Calculated properties

The reaction Sn(NH3)2* + 4 F* → Sn vacancy + SnF4(NH3)2(g) at a top Sn atom (originally bonded to 6 F) on SnF4(001) surface (simulation cell with a 1.65 nm² cross-section parallel to the surface) was studied in rev-vdW-DF2//r2SCAN+rVV10 (remark: not checked against measurements), where its desorption energy (E_des) of the etch product equals 3.73 eV.

Within LAK on r2SCAN geometries, aluminum-doped CdTe (F-43m) with a dopant concentration of 2.3×10²⁰ atoms/cm³ (1.56% of the cadmium replaced) (neutral dopants in a periodic supercell, lattice constants fixed at the undoped r2SCAN+rVV10 values, without SOC) (remark: not checked against measurements) is found to have an Ω_cell × rms electron–dopant matrix element Mkk′ for k and k′ 0.42 Å⁻¹ apart at 0.82 eV from the band edge of 180 eV Å³.

Interstitial Mn in alpha-trisilicon tetranitride in P31c, no. 159 was studied in hybrid DFT (HSE06) (remark: a lower state may be missing; a further charge may be stable; this method missed its lab check), where its maximum stable charge state, q_max equals 2 e.

H3PO4-induced splitting of Zr(OH)2F-OZr(OH)3 (ZrO2 model cluster) at its Zr–O bond under aqueous conditions (3 additional explicit waters, etchant concentration 1 mol/L, via initial coordination of the entering group to the metal) was studied in PBE0-D3(BJ)/SMD//B3LYP-D4 (remark: this method missed its lab check; includes the metal's uptake of water; the metal may hold too few waters; forms with a further bridge, which can be much lower, were left out), where its free energy of the pre-reaction complex with respect to the isolated reactants at 25 °C equals -78.4 kJ mol⁻¹, its activation free energy from the separated reactants to the first transition state (Zr–O bond formation) at 25 °C equals -74.7 kJ mol⁻¹, its G_rel of the 1st intermediate (intact bond, new metal-bound group other than H2O, T = 25 °C, referenced to separated reactants) equals -107.1 kJ mol⁻¹, its ΔG‡(TS2, H transfer) measured from the separated reactants at 25 °C equals -93.5 kJ mol⁻¹, its G_rel of intermediate 2 after coordination of a new non-water ligand to the metal and before bond cleavage (25 °C, reference: separated reactants) equals -96.7 kJ mol⁻¹ and its TS3 free energy vs. free reactants (Zr-O bond rupture, 25 °C) equals -70.4 kJ mol⁻¹.

the reaction Rh(Me-amd)(CO)2* → Rh(CH3NC(CH3)NCH2)(CO)2* + H* on Rh(111) precovered with 23.5 B per nm² (1.57 nm² cell, Me-amd: N,N'-dimethylacetamidinate) was studied in optB88-vdW//rev-vdW-DF2 (remark: the same calculation in rev-vdW-DF2 missed its lab check on clean surfaces' barriers; the surface itself rearranges; an adsorbed state may be short-lived; the layer has a lower arrangement that the search missed; the search may have missed a lower arrangement of the layer), where its energy barrier for the surface reaction from the adsorbed initial state equals 0.45 eV.

isolated Pt atom on a suspended pristine 1T-HfSe2 monolayer was studied in RPBE on r2SCAN+rVV10 geometries (remark: not checked against measurements), where its out-of-plane migration barrier through the layer, starting at the deepest site equals 1.49 eV.

A P substitutional on N paired with the N self-interstitial in wurtzite gallium mononitride (charge 0, spin 1/2, about Cs symmetry, nucleus: Ga with 4 N at 1.93 to 1.96 Å, 5.07 Å from the atom with the most spin, mean of 2 alike) was studied in PBEsol on HSE06 geometries (remark: the isotropic part lacks core polarization), where its A_iso(⁶⁹Ga) equals 31.7 MHz and its ⁶⁹Ga anisotropic hyperfine parameter b (A∥ = a + 2b) equals 2.12 MHz.

Within DFT (r2SCAN), a Ga atom (bonded to 4 O; 2.39 Å from the defect) at interstitial H (charge -1; as a hydroxyl; nearest metals Ga at 2.4 Å, Ga at 2.6 Å, Zn at 2.6 Å, Ga at 2.7 Å and Zn at 2.9 Å) in amorphous Ga-Zn-O with Ga:Zn = 5:1 (remark: not checked against measurements; a learned potential made the glass; metals trap two of the electrons; includes a lasting rearrangement of the glass; without the cell's charged background, about 0.2 eV higher per unit of positive charge; with the core hole its sign may differ) is found to have an initial-state Ga 1s binding energy relative to the average for gallium in the defect-free film of 0.45 eV and a Ga 1s binding energy shift in the initial-state approximation, relative to the same atom without the defect of 0.37 eV.

Be on Si's site next to Sc on Si's site in 4H-SiC in P63mc (4H polytype, charge 0, spin 1/2, on the quasi-cubic site of Si and the quasi-cubic site of Si, about C1 symmetry, nucleus: C with 4 Si at 1.87 to 1.89 Å, 3.62 Å from the atom with the most spin) was studied in DD-PBE0 on HSE06 geometries, where its isotropic HFCC for ¹³C equals 9.25 MHz, its anisotropic ¹³C HFC A_aniso (A∥ = A_iso + 2A_aniso) equals 2.95 MHz and its integrated spin magnetization in the atom's Voronoi volume equals 0.027 electrons.

Within hybrid DFT (HSE06), W on Si's site near the interface of SiO2 on Si3N4 (1.2 Å into the amorphous SiO2 from interface 2, at a site bonded to 1 N + 3 O) (remark: one site in one model; includes a wider rearrangement of the stack; not converged with the cell's size; this method missed its lab check) is found to have a 0/-2 trap level above the valence band edge of amorphous Si3N4 of 3.48 eV, a (0/-2) charge transition level below the CBM of amorphous Si3N4 of 0.96 eV, a 0/-2 trap level above the valence band edge of amorphous SiO2 of 5.82 eV and a (0/-2) charge transition level below the CBM of amorphous SiO2 of 1.66 eV.

Within PBEsol ΔSCF on r2SCAN+rVV10 geometries, a surface Zn atom (bonded to 2 O and 2 F, and to O of the adsorbate; 2.6 Å below the adsorbate-free surface's top heavy atom) beside reacted hexafluoroacetylacetone (enol) (split into C5HF6O2 (on Zn) and H (on O)) on wurtzite ZnO(10-10) face after fluorination to 11.9 F atoms per nm² (adsorbate coverage of 0.75 per nm²) (remark: its lab check passed, but had no case like this; the surface is metastable, as it has a lower form; other products may be lower) is found to have a Zn 2p3/2 relative binding energy (substrate line set to zero) of 0.65 eV.

Within DD-r2SCAN, a Pt substitutional on Zr in m-zirconium(IV) oxide (net spin moment: 0 μB for charge 0, 1 μB for charge -1) (remark: one charge is never the lowest (negative U)) is found to have a total mass-weighted distortion ΔQ (0/-1) of 2.26 amu^½ Å and a maximum atomic displacement between charge states 0 and -1 of 0.30 angstrom.

Within hybrid DFT (HSE06), extra O atom at an interstitial site near the amorphous ZrO2/amorphous Al2O3 interface (at a depth of 4.9 Å in amorphous Al2O3 from interface 1, bonded to 2 Al + 1 O for q = +2 and to 4 Al for q = -2) (remark: one site in one model) is found to have a total spin magnetisation in charge state -1 of 1 Bohr magnetons, a distance from the O atom to its nearest bonded neighbor, Al, in the -1 charge state of 1.811 angstrom, an IAO-based partial atomic charge on O at total charge -1 of -0.66 e and a maximum Hirshfeld spin moment on a single atom (O), charge state -1 of 0.47 Bohr magnetons.

The reaction Zn-O + NH3 → Zn-NH2 + H-O of one molecule with one Zn-O bond in amorphous ZnSnO3 network (a single bond of length 2.01 Å selected for low TS energy, target Zn bound to 4 O, departing O bound to 2 Sn plus 1 Zn at 98° and 132° from the bond) was studied in PBE0-D3(BJ) on r2SCAN+rVV10 geometries (remark: a learned potential made the glass), where its computed band gap Eg at Γ of the pristine host (no molecule present) equals 3.13 eV, its computed supercell band gap at Γ with the unreacted molecule nearby equals 3.11 eV and its computed Eg (supercell, Γ, product state) equals 3.02 eV.

A Hf substitutional on Al paired with a Hf substitutional on Al in α-aluminum(III) oxide in R-3c, no. 167 (charge -1, spin 1/2, about Ci symmetry, nucleus: O with 3 Al at 1.83 to 2.11 Å and 1 Hf at 2.13 Å, 2.13 Å from the atom with the most spin, mean of 2 alike) was studied in DD-PBE0 on HSE06 geometries, where its isotropic part of the ¹⁷O hyperfine tensor equals -5.49 MHz, its anisotropic ¹⁷O hyperfine coupling constant b (A∥ = a + 2b) equals -4.28 MHz, its ¹⁷O quadrupole coupling constant equals 2.78 MHz and its integrated spin magnetization in the atom's Voronoi volume equals 0.051 electrons.

Within RPBE + harmonic transition-state theory on rescaled r2SCAN geometries and vibrations, Br migration by the interstitial mechanism in Ni3Al in Pm-3m (on the way Br takes a site of Ni and pushes that atom out) (remark: not checked against measurements; run without spin, though r2SCAN would give the crystal moments; the small cell strains the interstitial, raising its energy; the small cell strains the saddle, raising its energy; most of the impurity would be trapped at vacancies, so a measured diffusivity would be lower) is found to have a base-10 logarithm of the diffusivity D (m²/s) at 100 °C of -15.0, a base-10 logarithm of the diffusivity D (m²/s) at 400 °C of -11.3, a base-10 logarithm of the diffusivity D (m²/s) at 800 °C of -9.5, an Arrhenius activation energy Ea of diffusion at 400 °C of 0.62 eV and a log10 of the diffusion pre-exponential factor D0 (m²/s) at 400 °C of -6.6.

An O atom (neighbours In at 2.13 Å (which has 5 O), In at 2.16 Å (5 O), In at 2.29 Å (6 O), In at 2.49 Å (6 O); 3.67 Å from the defect) at an O vacancy holding one H (charge +1; as H on metal; the missing O was bonded to 3 In; nearest metals In at 2.1 Å, In at 2.2 Å, In at 2.9 Å, In at 3.7 Å and In at 3.7 Å) in a-In–Ga–Zn–O with cation ratio In:Ga:Zn = 4:1:1 was studied in r2SCAN ΔSCF (remark: not checked against measurements; a learned potential made the glass; without the cell's charged background, about 0.2 eV higher per unit of positive charge), where its O 1s chemical shift in binding energy, referenced to the average of all O sites in the defect-free film equals 0.06 eV.

Within r2SCAN on HSE06 geometries, a Rh substitutional on Mg in periclase (magnesium monoxide) (charge 0, spin 1/2, about D4h symmetry, nucleus: O with 5 Mg at 1.98 to 2.09 Å and 1 Rh at 2.28 Å, 2.28 Å from the atom with the most spin, mean of 2 alike) (remark: in a test radical the isotropic part was over 25% off the all-electron value) is found to have an isotropic part of the ¹⁷O hyperfine tensor of -85.2 MHz and an anisotropic ¹⁷O hyperfine coupling constant b (A∥ = a + 2b) of -15.9 MHz.

gaseous SnCl4(PMe3) (name: tetrachloro(trimethylphosphine)tin) was studied in G0W0@ωB97X-D3(BJ)//ωB97X-D3(BJ) (remark: not checked against measurements), where its electron binding energy of occupied level 2, numbered downward from the highest with degenerate levels taken together equals 10.8 eV, its electron binding energy of occupied level 3, numbered downward from the highest with degenerate levels taken together equals 11.3 eV, its electron binding energy of occupied level 4, numbered downward from the highest with degenerate levels taken together equals 11.7 eV, its electron binding energy of occupied level 5, numbered downward from the highest with degenerate levels taken together equals 13.1 eV, its electron binding energy of occupied level 6, numbered downward from the highest with degenerate levels taken together equals 13.2 eV and its electron binding energy of occupied level 7, numbered downward from the highest with degenerate levels taken together equals 13.5 eV.

Within ωB97X-D3(BJ), the pre-reactive complex for gas-phase ligand exchange between PtCl2(CO)2 and In(CH3)3 to form Pt(CH3)Cl(CO)2 and In(CH3)2Cl (total electron spin 0) is found to have a d(In–Cl) for the bond formed by the reaction of 2.82 angstrom and a Mayer bond order of the In–Cl bond formed in the reaction of 0.24.

the reaction Al(CH3)2Cl* → Al(CH3)Cl* + CH3* on Al-terminated γ-TiAl(110) precovered with 4.4 N(CH3)2 per nm² (1.37 nm² of surface per periodic cell) was studied in RPBE//rev-vdW-DF2 (remark: the reactant is unbound in this method, so this means little), where its energy barrier for the surface reaction from the adsorbed initial state equals 2.65 eV.

Within DFT (r2SCAN), a Pd substitutional on Ta in trigonal Ta2C (ditantalum carbide) in P-3m1, no. 164 is found to have a Pd site moment, m(Pd) of 0 Bohr magnetons, a trace of the relaxation volume tensor of -1.5 Å3, a minimum Pd-C distance of 2.32 angstrom and a minimum Pd-Ta distance of 2.93 angstrom.

Within binary-encounter-Bethe (BEB) theory on G0W0 levels//ωB97X-D3(BJ), gaseous RhO(OH) (name: hydroxooxorhodium) (remark: not checked against measurements) is found to have a σ_max (total electron-impact ionization) of 9.47 Å² and an incident electron energy at maximum ionization cross section of 88 eV.

a two-Si-coordinated N dangling bond with extra H near the interface of Si3N4 and the polar faces of GaN (2.7 Å inside the a-Si3N4 layer, measured from interface 1 with the Ga-face (0001) of GaN) was studied in hybrid DFT (HSE06) (remark: one site in one model; a lower structure may be missing; not checked against measurements), where its passivation reaction energy relative to H2 molecules, with the Fermi level at GaN midgap (negative if exothermic) equals -2.17 eV.

A surface C atom (bonded to 3 H, and to O of the adsorbate; 1.0 Å below the adsorbate-free surface's top heavy atom) beside reacted O2 (turned into CH3O2 (with CH3 from the slab, on Si)) on amorphous SiO2 terminated with 2.1 OSiMe3 and 2.1 OH per nm² (adsorbate coverage of 0.69 per nm²) was studied in HSE06 ΔSCF on r2SCAN+rVV10 geometries (remark: its lab check passed, but had no case like this; one small patch, and a learned potential made the glass; the surface is metastable, as it has a lower form; other products may be lower), where its binding energy Eb of the carbon 1s level with respect to the vacuum level of the surface without adsorbates (calibrated to one measured line) equals 291.31 eV.

Tc on Ti's site in tetragonal SrTiO3 in I4/mcm (charge -1, spin 1, about C2h symmetry, nucleus: Ti with 6 O at 1.87 to 2.00 Å, 3.88 Å from the atom with the most spin, mean of 2 alike) was studied in DD-PBE0 on HSE06 geometries (remark: not checked against measurements; some of the distortion may be the host's own), where its ⁴⁷Ti QCC equals -13.4 MHz.

PtF6 adsorbed on Si-terminated PtSi(011) (axes b < a < c) precovered with 3.8 CH3 per nm² (1.58 nm² of surface per periodic cell) was studied in rev-vdW-DF2 (remark: this method missed its lab check on clean surfaces; an adsorbed state may be short-lived; it may split as it lands), where its adsorption energy E_ads (negative = bound) equals -6.85 eV.

Interstitial O paired with Ti substituting for Al in cubic RuAl (ruthenium monoaluminide) in Pm-3m, no. 221 (CsCl prototype, 108 atoms in the defect-free supercell) was studied in DFT (r2SCAN) (remark: not checked against measurements; only an order of magnitude, with no vibrational entropy), where its log10 of the equilibrium association constant K = [XY]/([X][Y]) in dilute solution at 100 °C (pair and free-solute concentrations per host atom) equals 3.9 and its log10 of the equilibrium association constant K = [XY]/([X][Y]) in dilute solution at 400 °C (pair and free-solute concentrations per host atom) equals 2.5.

Within ωB97M-V/C-PCM//B3LYP-D4, the reaction of SiF3-OPO(OH)2 (phosphosilicate glass model cluster) with H3PO4 in water to break the Si–O bond (3 additional explicit water molecules, 1 M etchant, associative mechanism) (remark: this method missed its lab check; the change with temperature is unreliable) is found to have a log10(k_Eyring/s⁻¹) per bond at 80 °C with 1 mol/L etchant of 6.3 and a log10(k_Eyring/s⁻¹) per bond at 160 °C with 1 mol/L etchant of 7.6.

Within ωB97X-D3(BJ), the pre-reactive complex for gas-phase ligand exchange between AlH(CH3)2 and SiH(CH3)3 to form AlH2(CH3) and Si(CH3)4 (total electron spin 0) is found to have a d(Si–C) for the bond formed by the reaction of 3.96 angstrom and a Mayer bond order of the Si–C bond formed in the reaction of 0.00.

Within harmonic transition-state theory on r2SCAN+rVV10//rev-vdW-DF2, the dissociation step *Co(CH2CHCH2)(CO) → *Co(CO) + *CH2CHCH2 on the (0001) facet of Co (remark: the same calculation in rev-vdW-DF2 missed its lab check on barriers; a ligand is bound by another atom than usual; DFT didn't follow the whole path) is found to have a log10(k_rev/s⁻¹) at 300 °C, per site at unit coverages of 4.8.

Within DFT (PBEsol), cubic NbN (niobium(III) nitride) in Fm-3m, no. 225 (sheared along [1-10] on the (110) plane with hydrostatic pressure held at 4 GPa, remaining stresses relaxed, stress and strain referenced to the hydrostatically compressed crystal) (remark: in r2SCAN the structure is unstable, or nearly so, even before it's strained) is found to have a shear stress (true) at 21% applied shear strain of 29.6 GPa and a shear stress (true) at 24.5% applied shear strain of 24.0 GPa.